{"formula": "the gas-phase ion-pair formation e⁻ + SnCl3(OMe) → SnCl2(OMe)⁺ + Cl⁻ + e⁻", "xc": "CCSD(T)//ωB97X-D3(BJ)", "remark": "not checked against measurements", "thermochemical threshold energy at 0 K [eV]": 8.38}
{"formula": "α-cristobalite SiO2(101) with 4.9 single silanols per nm²", "case": "O atom (in C4H10InO3; bonded to O and C) of the adsorbed product of the step O-InEt2* + O3 → O-InEt(OOOEt)* (earlier: InEt3 binds at O-H and loses Et as C2H6), coverage 0.61 per nm²", "xc": "PBEsol ΔSCF on r2SCAN+rVV10 geometries", "remark": "its lab check passed, but had no case like this; the product may have lower forms", "core-level O 1s binding energy (from the vacuum level of the adsorbate-free surface, calibrated to one measured line) [eV]": 539.38, "core-level O 1s binding-energy shift (relative to the substrate's own line) [eV]": 1.44}
{"formula": "Mo(110) with 8.0×10¹⁴ F/cm² on its terrace", "case": "etch step *MoF5 + *F → MoF6(g) (the Mo is an adatom, and takes F from the terrace), 1.12 nm² slab cell", "xc": "r2SCAN+rVV10", "remark": "the saddle may be that of another motion", "zero-point correction to the activation barrier [eV]": 0.00}
{"formula": "ruthenium", "sg": "P6_3/mmc, hexagonal", "case": "I atom adsorption on the (0001) surface, stepped (01-19), unreconstructed, step type: A (close-packed, square microfacet), step sequence: alternating A/B, avg. terrace width: 10.5 Å, I line density: 1 per 8.1 Å of step, I site: step, bonded neighbors: 2 Ru (step edge)", "xc": "GGA-PBEsol", "height above the unrelaxed step edge [Å]": 1.86, "offset from the unrelaxed step edge towards the lower terrace [Å]": 1.06, "shortest I-Ru distance [Å]": 2.63}
{"formula": "interstitial-type H defect near the boundary of non-crystalline La2O3 on non-crystalline SiO2", "case": "site in a-SiO2 at 2.4 Å from interface no. 1, bound to 1 O in the +1 state and to 1 Si in the -1 state", "xc": "HSE", "remark": "one site in one model; includes a wider rearrangement of the stack; not converged with the cell's size; this method missed its lab check", "transition level above valence band of amorphous La2O3 (+1/-1) [eV]": 2.68, "transition level below conduction band of amorphous La2O3 (+1/-1) [eV]": 2.04, "transition level above valence band of amorphous SiO2 (+1/-1) [eV]": 4.71, "transition level below conduction band of amorphous SiO2 (+1/-1) [eV]": 2.76}
{"formula": "freestanding (0001)-oriented film of wurtzite AlN (P63mc, 7 cation layers thick)", "case": "2×2 lateral cell, 3 adsorbed OH⁻ on the positive polar face and 3 H⁺ on the negative one, 1 Lu on Al sites per 33 Å² in the first cation layer of the negative face", "xc": "r2SCAN+rVV10", "remark": "not checked against measurements; sensitive to the arrangement of H", "change on doping in the vacuum-level step (polarization's positive face minus polarization's negative face) [eV]": -0.32}
{"formula": "α-alumina", "case": "substitutional Y impurity at the Al site adjacent to the O self-interstitial, energetically preferred configuration in each charge state", "xc": "HSE", "remark": "the supercell may bias an open shell's anisotropy; not checked against measurements", "slope of the formation energy with tensile biaxial strain in the (001) plane (charge +1, Fermi level at the valence band top) [meV/%]": -582, "slope of the formation energy with tensile strain under uniaxial stress along [100] (charge +1, Fermi level at the valence band top, minimum over orientations) [meV/%]": -238, "slope of the formation energy with tensile strain under uniaxial stress along [100] (charge +1, Fermi level at the valence band top, maximum over orientations) [meV/%]": -153}
{"formula": "4H-silicon carbide", "case": "substitutional As impurity at the Si site adjacent to a substitutional B impurity at the C site, 4H polytype, charge +1, spin 1/2, on the quasi-cubic site of C and the quasi-cubic site of Si, about C1 symmetry, nucleus: Si with 4 C at 1.88 to 1.91 Å, 4.77 Å from the atom with the most spin", "xc": "PBEsol on HSE06 geometries", "remark": "probably depends on the cell's size; rough, as it's sensitive to the k-mesh; the isotropic part lacks core polarization", "isotropic ²⁹Si hyperfine coupling a [MHz]": 4.93, "axial ²⁹Si hyperfine coupling b (A∥ = a + 2b) [MHz]": -2.65}
{"formula": "Ge(110) surface covered with adsorbed chlorine", "case": "reaction SiH4(g) + Cl* → SiH3* + HCl(g) (exchange with a surface group; the two bonds swap partners) at a surface Ge atom, in-plane supercell area 1.36 nm²", "xc": "r2SCAN+rVV10", "remark": "not checked against measurements; includes the strain of a crowded layer", "activation barrier (from the adsorbed state) [eV]": 2.58, "transition-state energy (relative to the separated reactants) [eV]": 2.38, "overall barrier (largest rise from any state to a later one, desorption included) [eV]": 2.58}
{"formula": "gaseous NiMe2(tmeda)", "case": "name: dimethyl(tetramethylethylenediamine)nickel", "xc": "ωB97M-V without VV10//ωB97X-D3(BJ)", "dipole moment [D]": 6.92}
{"formula": "pristine (0001) facet of Re", "case": "ordered monolayer of the thiol C6H6S (R-SH → RS* + ½ H2, R = phenyl), Γ = 5.08 molecules nm⁻², 2/cell", "xc": "optB88-vdW on rev-vdW-DF2 geometries", "remark": "not checked against measurements; noisy by about 0.05 eV", "work function of the uncoated surface [eV]": 5.26}
{"formula": "rutile (titanium dioxide)", "case": "substitutional Mg impurity at the Ti site adjacent to H in an interstitial position, charge state 0, total spin 1/2, approximate point group C1", "xc": "r2SCAN on HSE06 geometries", "remark": "this charge is never the stable one", "net spin on all the H atoms [electrons]": 0.00, "net spin on all the Mg atoms [electrons]": 0.00, "net spin on all the O atoms [electrons]": 1.07, "net spin on all the Ti atoms [electrons]": -0.07}
{"formula": "amorphous In-Ga-Zn oxide (In:Ga:Zn = 1:3:6)", "case": "O atom (bonded to 1 In and 2 Ga; 2.63 Å from the defect) at interstitial H (charge -1; as a hydroxyl; nearest metals Zn at 2.3 Å, Zn at 2.5 Å, Ga at 2.6 Å, Ga at 2.6 Å and Zn at 2.7 Å)", "xc": "LAK on r2SCAN geometries", "remark": "such values missed their lab check; a learned potential made the glass; it may ionize in a larger cell; metals trap two of the electrons, and in HSE06 such forms are almost never as stable as charge +1", "quadrupole coupling C_Q of ¹⁷O [MHz]": 4.78}
{"formula": "bixbyite indium oxide", "case": "substitutional Mg impurity at the In site adjacent to a substitutional Si impurity at the In site, charge +1, spin 1/2, on the In site with 6 O at a mean 2.18 Å and the In site with 6 O at a mean 2.19 Å, about C1 symmetry, nucleus: O with 1 Mg at 2.13 Å and 2 In at 2.13 to 2.24 Å, with the most spin", "xc": "r2SCAN on HSE06 geometries", "remark": "a lower, rearranged state exists; in a test radical the isotropic part was over 25% off the all-electron value", "isotropic ¹⁷O hyperfine coupling a [MHz]": -96.3, "axial ¹⁷O hyperfine coupling b (A∥ = a + 2b) [MHz]": -119}
{"formula": "shorted metal/Zn0.67Mg0.33O/metal structure ((0001)-oriented wurtzite film, Ti(0001) electrodes)", "case": "8 cation planes thick, ordered alloy with zigzag chains of the rarer cation, hcp Ti strained to fit the film, single domain, at the interface that the polarization points toward", "xc": "r2SCAN+rVV10", "remark": "not checked against measurements; an electrode reconstructed; an interface reacted", "areal density of contacts from the film's Mg to the electrode's Ti [per nm²]": 22.0, "shortest length of contacts from the film's Mg to the electrode's Ti [Å]": 3.16, "mean length of contacts from the film's Mg to the electrode's Ti [Å]": 3.27}
{"formula": "NbAl3", "sg": "I4/mmm", "case": "dissolved Pt, rich limits set by the pure elements or spontaneous vacancies, ignoring other compounds", "xc": "optB86b-vdW on r2SCAN geometries", "remark": "the same calculation in r2SCAN missed its lab check", "equilibrium activation energy of diffusion by Al vacancies, from its most stable site (Nb-rich) [eV]": 3.89, "equilibrium activation energy of diffusion by Al vacancies, from its most stable site (Al-rich) [eV]": 5.13}
{"formula": "Al–ligand bond scission on Al-terminated Ni2Al3(10-11) (Al(CH3CH(CH2)CH3)Cl2* → AlCl2* + CH3CH(CH2)CH3*)", "xc": "rev-vdW-DF2", "remark": "this method puts whole depositions too far uphill", "reaction energy (each species adsorbed separately) [eV]": 0.27}
{"formula": "NbB2", "sg": "P6/mmm", "case": "Sb migration by the vacancy mechanism, on Nb's site, paired with a vacancy of Nb", "xc": "r²SCAN", "Bader charge of Sb (at the transition state) [e]": 0.77, "magnetic moment of Sb (at the transition state) [μB]": 0, "relaxation volume (at the transition state) [Å³]": 9.2, "shortest Sb-B distance (at the transition state) [Å]": 2.29, "shortest Sb-Nb distance (at the transition state) [Å]": 2.54}
{"formula": "amorphous In-Ga-Zn oxide (In:Ga:Zn = 3:2:1)", "case": "In atom (bonded to 6 O at 2.07 to 2.26 Å), defect-free, quenched sample 8", "xc": "LAK on r2SCAN geometries", "remark": "such values missed their lab check, which had only other elements; a learned potential made the glass", "quadrupole coupling C_Q of ¹¹⁵In [MHz]": 145}
{"formula": "MoO3(010) (α phase, bare surface)", "case": "etch step F2(g) → F (near the surface, with no covalent bond to it) + F (on 1 Mo) (F2 breaking its F-F bond), 1.29 nm² slab cell", "xc": "r2SCAN+rVV10", "remark": "the slab may be too thin", "F-F distance at the transition state (a bond that the reaction breaks) [Å]": 1.71, "lower bound on the transition state's imaginary frequency [cm-1]": 314}
{"formula": "amorphous In-Ga-Zn oxide (In:Ga:Zn = 2:3:1)", "case": "O atom (bonded to 1 In and 2 Ga; 3.87 Å from the defect) at interstitial H (charge -1; as H on metal; nearest metals In at 1.9 Å, In at 1.9 Å, In at 2.8 Å, Ga at 3.0 Å and Ga at 3.1 Å)", "xc": "HSE06 on r2SCAN geometries", "remark": "such values missed their lab check; a learned potential made the glass; usually not the lowest form at this charge; includes a lasting rearrangement of the glass; the sign means little, as η is near 1", "quadrupole coupling C_Q of ¹⁷O [MHz]": 3.11}
{"formula": "hexagonal gallium nitride", "case": "substitutional Be impurity at the Ga site adjacent to a substitutional O impurity at the N site, energetically preferred configuration in each charge state", "xc": "HSE", "remark": "not checked against measurements", "change in formation energy at a hydrostatic volume change of -1.5% (charge 0) [meV]": -117, "change in formation energy at a hydrostatic volume change of +1.5% (charge 0) [meV]": 104, "change in formation energy at -2% biaxial strain in the (001) plane (charge 0) [meV]": -377, "change in formation energy at +2% biaxial strain in the (001) plane (charge 0) [meV]": 325, "change in formation energy at -1% strain under uniaxial stress along [100] (charge 0) [meV]": -61, "change in formation energy at +1% strain under uniaxial stress along [100] (charge 0) [meV]": 58}
{"formula": "the aqueous cleavage of the Si-N bond of Si(OSiH3)2(NH2)-NHSiH3 (a cluster model of silicon oxynitride) by two HF", "case": "3 further explicit waters, etchant at 1 mol/L, its parts already together, associative path", "xc": "r2SCAN-D4/SMD//B3LYP-D4", "remark": "this method missed its lab check; in ωB97M-V/SMD it lies below a neighboring minimum, so is no barrier from that side", "Gibbs energy of the third transition state relative to the separated reactants (Si-F forms, 25 °C) [kJ/mol]": -21.5, "Gibbs energy of the fourth transition state relative to the separated reactants (Si-N breaks, 25 °C) [kJ/mol]": -54.2}
{"formula": "rutile tin dioxide", "case": "substitutional Ca impurity at the Sn site, energetically preferred configuration in each charge state", "xc": "HSEsol", "remark": "the supercell may bias an open shell's anisotropy; not checked against measurements", "slope of the formation energy with tensile biaxial strain in the (001) plane (charge -1, Fermi level at the valence band top) [meV/%]": -196, "slope of the formation energy with tensile strain under uniaxial stress along [100] (charge -1, Fermi level at the valence band top) [meV/%]": -39}